DFT results

formula & system & theory & remark & classical h⁺ capture barrier (CCD curve crossing, q_initial = +1) [eV] & ΔE_b for h⁺ capture (Marcus), initial charge state +1 [eV] \\
\hline
rhombohedral LaAlO3 & chromium substitutional on aluminum, spin magnetic moments of 1 and 2 μB in charge states +2 and +1, respectively & DD-r2SCAN & a lower electronic state was found; such barriers missed their lab check, and real ones can be far lower & 0.03 & 0.03 \\